formula	space group	functional	result
iron niobium molybdenum oxide (FeNbMoO7)	R3, rhombohedral	r²SCAN	ΔHf -2.22 eV/atom
lead thorium oxide (Pb2Th5O12)	C2/m, monoclinic	GGA-PBEsol	volume per atom 16.1 Å³ per atom
cesium sodium antimonide (Cs2NaSb)	F-43m, cubic	r²SCAN	ΔHf -0.49 eV/atom
CsPSO6	P2_1/m, monoclinic	HSE	theoretical direct gap Eg^dir 7.07 eV